Computed values

| Crystal | Space group | Case | Theory | Remark | Result | measured |
|---|---|---|---|---|---|---|
| Sc3C2Sb | P63/mmc | Hf substituting for Sc (3-fold site), 1 in 18 | DFT-PBEsol | doubtful: the cells may differ in a second way, such as a distortion that only some of them made, so their differences needn't come from the stated change | electronic DOS in a window of about ±0.4 eV centered on the Fermi energy 0.445 states/eV per atom | - |
| β-silver aluminate | - | Nb(Al), 1-in-8 replacement | vdW-DF-cx | doubtful: it includes the strain energy of another functional's geometry | ΔE_sub 1.83 eV | - |
| Fe3Pt2Ni7 | P-4m2, #115 | Co(Fe) (next to 8 Ni and 4 Pt), doped with 8.33% cobalt | DFT-PBEsol | - | electronic DOS in a window of about ±0.4 eV centered on the Fermi energy 0.962 states/eV per atom; spin polarization near the Fermi level -57.71 %; M_tot per cell 54.97 μB; maximum local spin moment 2.984 μB | - |
| ZrNbSi2As2 | P4mm, #99 | Ti(Zr), 1-in-4 replacement | r²SCAN-L | - | electronic DOS in a window of about ±0.4 eV centered on the Fermi energy 0.289 states/eV per atom | - |
| Zn2TiSnO6 | R3, #146 | - | WC | - | energy of mixing ΔE_mix (reference states: ZnTiO3 and ZnSnO3, both in space group R3c) 15.46 meV/atom | - |
| RbKHgTe | F-43m, #216 | - | DFT-HSE06 | - | calculated largest energy gap near the Fermi level 2.457 eV; calculated HOMO-LUMO gap 2.457 eV | - |
| TiVS2 | P-31m, #162 | - | PET-OMat-S (machine-learned potential) | - | volume 14.1 A^3/atom | - |
| Ca2Ir4ZnGe3 | P-4m2, #115 | neutral V(Ca), 30-atom host supercell, chemical potentials taken from the elemental phases | DFT-r2SCAN | - | formation energy 3.78 eV | - |
| Rb2TcBr2I4(001) | C2/m, #12 | 12.6-Å-thick slab | DFT-PBEsol | - | electron work function 5.10 eV | - |
| RhPt3Zn4 | P4/mmm, #123 | Pd(Pt) (site 2 of 3), doped with 8.33% palladium | DFT-HSE06 | - | electronic DOS in a window of about ±0.4 eV centered on the Fermi energy 0.168 states/eV per atom | - |
| Zr4GeSi | P4/mcc, #124 | - | DFT-HSE06 | - | electronic DOS in a window of about ±0.4 eV centered on the Fermi energy 0.362 states/eV per atom | - |
| TaNb4VC3 | P3m1, #156 | neutral Ta(i), periodic cell with 36 atoms | DFT-r2SCAN | - | largest host-atom relaxation distance 2.120 Å | - |
| YAu4Zn3 | R-3m | Zr substituting for Y, 1 in 4 | MACE-MPA-0 (machine-learned potential) | - | ΔE_sub 0.98 eV | - |
| PbMn2Br6 | C2/m, #12 | - | HSE06+D3(BJ) | - | calculated electronic band gap 3.68 eV | - |
| Rb2AgRhCl6 | - | slab cut parallel to the (10-10) plane, ≈12-Å-thick layer with the outermost Rb substituted by Cs, indices in the ordered crystal's lattice basis | DFT-HSE06 | - | calculated min. direct gap 3.046 eV | - |
| ScNiSi3 | Cmmm, #65 | neutral V(Si) (site 3 of 3), periodic cell with 50 atoms | DFT-r2SCAN | - | electronic DOS in a window of about ±0.4 eV centered on the Fermi energy 0.285 states/eV per atom | - |
| FeB4O7 | Cmcm | Mn substituting for Fe, 1 in 4 | LDA+U | - | M_tot per cell 17 μB; maximum local spin moment 4.507 μB | - |
| BaSrBiSbO6 | R3, #146 | Ge(Bi), 1-in-4 replacement | DFT-r2SCAN | - | M_tot per cell 1 μB; maximum local spin moment 0.204 μB | - |
| ZrPdAg | P4/nmm | Nb substituting for Zr, 1 in 8 | DFT-r2SCAN | - | electronic DOS in a window of about ±0.4 eV centered on the Fermi energy 0.509 states/eV per atom | - |
| SnGeS2Se2 | P21/m, #11 | freestanding sheet, 4 layers thick | EV93 | - | direction-averaged hole mass mh (harmonic mean) 0.679 mₑ | - |
| C15 LaCo2 | Fd-3m | - | PBEsol+SOC | - | net spin moment 0.40 μB/atom | - |
| titanium monoboride (TiB) | Pnma, #62 | - | r²SCAN+rVV10 | doubtful: it includes the strain energy of another functional's geometry | E_f -0.91 eV atom⁻¹ | formation enthalpy -38.3 kcal/mol (298 K, high-temperature equilibrium) |
| Li2HfF6 | P-31m | neutral H interstitial, 27-atom cell, from the pure elements | DFT-r2SCAN | doubtful: the cell's symmetry or starting geometry may have kept it from a lower structure | formation energy 4.08 eV | - |
| CaY2Cu | P4/mmm, #123 | Li(Cu), 1-in-8 replacement | DFT-r2SCAN | - | ΔE_sub 0.77 eV | - |
| TiGa(001) | I41/amd, #141 | 4.8-Å-thick slab | DFT-PBEsol | - | electron work function 4.07 eV | - |
| Ta3V2C5 | C2/m, #12 | - | PET-OMAD-S (machine-learned potential) | - | bulk elastic modulus 278 GPa | - |
| Ru2CoAl3(100) | P4/nmm, #129 | 4.1-Å-thick slab | DFT-r2SCAN | doubtful | electron work function 4.62 eV | - |
| CdHg2Te3 | Pm, #6 | Au(Cd) (site 1 of 2), 1-in-4 replacement | DFT-HSE06 | - | ΔE_sub 1.59 eV | - |
| La8AuZn2(100) | C2/m, #12 | 9.0-Å-thick slab | DFT-HSE06 | doubtful: it includes the strain energy of another functional's geometry | E_surf 0.93 J/m² | - |
| Ga3AlSeTe5 | Cm, #8 | - | GAM | doubtful: it includes the strain energy of another functional's geometry | E_f -0.23 eV atom⁻¹ | - |
| Pb3CdSSe3 | P1, #1 | neutral H(i), 32-atom host supercell, chemical potentials taken from the elemental phases | DFT-PBEsol | - | formation energy 1.08 eV | - |
| L12 UTl3 | - | Y(U), 1-in-8 replacement | DFT-r2SCAN | - | electronic DOS in a window of about ±0.4 eV centered on the Fermi energy 0.758 states/eV per atom; spin polarization near the Fermi level 5.81 %; M_tot per cell 0.782 μB; maximum local spin moment 2.689 μB | - |